Computed values

Cs2RbTlF6 [Fm-3m] / r²SCAN / mean atomic volume 22.2 Å3/atom
CaLa2Cu9 [R-3m] / r²SCAN / imaginary dielectric function ε2 (interband only) at 3 eV 9.2 / imaginary dielectric function ε2 (interband only) at 5 eV 6.2
LiVO2(TeO3) [P212121] / r²SCAN / mean atomic volume 12.8 Å3/atom
Li2ZrTeO6 [R3] / r²SCAN / number of electrons in occupied 2p states per O atom 5.1 / band center ε_2p − E_VBM of occupied O states -1.90 eV
CrPd4Cu [P4/mmm] / r²SCAN / calculated electronic band gap 0.00 eV
Ta3WRu2 [Imma] / r²SCAN / imaginary dielectric function ε2 (interband only) at 3 eV 25 / imaginary dielectric function ε2 (interband only) at 5 eV 16
KCaSnCl5 [C2/c] / r2SCAN+rVV10 / mean atomic volume 31.1 Å3/atom
Ba2ScHO3 [P4/nmm] / r²SCAN / valence-band hole effective mass within the ab plane 2.0 m_0 / effective mass of holes in the c direction 5.5 m_0
Ba2AlCrTe5 [Cmc21] / HSE / calculated electronic band gap 0.75 eV
Gd2TeO6 [P212121] / r²SCAN / average QTAIM charge of Gd 2.23 e / average QTAIM charge of Te 3.43 e / average QTAIM charge of O -1.32 e
Ba12PtAg6 [R-3] / r²SCAN / average QTAIM charge of Ba 0.99 e / average QTAIM charge of Pt -1.96 e / average QTAIM charge of Ag -1.66 e
BaSrBr2F2 [P4mm] / r²SCAN / formation energy -3.40 eV/atom
K3LiPb2O6 [C2/m] / r²SCAN / Bader volume averaged over K sites 17.4 Å³ / Bader volume averaged over Li sites 3.6 Å³ / Bader volume averaged over Pb sites 14.4 Å³ / Bader volume averaged over O sites 15.4 Å³
fluoborite (Mg3(BO3)F3) / r²SCAN / energy separation ΔE to the next valence band 0.00 eV
Mg3FeAl8Si10O36 [C2] / r2SCAN+U / Vzz(Fe) 16.4 ×10²¹ V/m² / asymmetry parameter of the electric field gradient at Fe 0.63
Sr6RuIr2O12 [C2/m] / r²SCAN / mean atomic volume 13.8 Å3/atom
C6H4LiNO3 [C2/c] / r2SCAN+rVV10 shifted to the HSE06 gap / photon energy at which the direct absorption coefficient reaches 1 μm⁻¹ 3.94 eV / calculated offset of the absorption onset above the band gap 0.08 eV / photon energy at which the direct absorption coefficient reaches 10 μm⁻¹ 3.95 eV / direct optical absorption coefficient α at λ = 589 nm 0.00 per μm / photovoltaic efficiency limit of a 0.5 μm film from direct optical transitions 0.1 %
C14H11N3O5 [P-1] / r2SCAN+rVV10 / number of electrons in occupied 2p states per N atom 2.3 / band center ε_2p − E_VBM of occupied N states -6.92 eV
Pd5InBi [P4/mmm] / HSE / calculated electronic band gap 0.00 eV
Cr3GaC [Pm-3m] / r²SCAN / Bader volume averaged over Cr sites 11.1 Å³ / Bader volume averaged over Ga sites 17.8 Å³ / Bader volume averaged over C sites 10.7 Å³
ScTaNi4Al2 [P4/mmm] / r²SCAN / ratio of absorption cross-section to particle volume for a small sphere suspended in water at wavelengths of 400 to 700 nm 13 μm²/μm³ / ratio of absorption cross-section to particle volume for a small sphere suspended in water at wavelengths of 700 to 1350 nm 8.7 μm²/μm³
MnH10C8O12 [P-1] / r2SCAN+U+rVV10 / number of electrons in occupied 3d states per Mn atom 5.2 / band center ε_3d − E_VBM of occupied Mn states -1.98 eV / number of electrons in occupied 1s states per H atom 0.4 / band center ε_1s − E_VBM of occupied H states -8.46 eV / number of electrons in occupied 2p states per C atom 2.2 / band center ε_2p − E_VBM of occupied C states -6.43 eV
Cs2SiH6 [P-3m1] / r²SCAN / energy separation ΔE to the next valence band 0.00 eV
Ag4Te3S8 [R-3m] / r²SCAN / L* 72 / a* 2 / yellowness (b*) -5 / metric chroma C*ab 5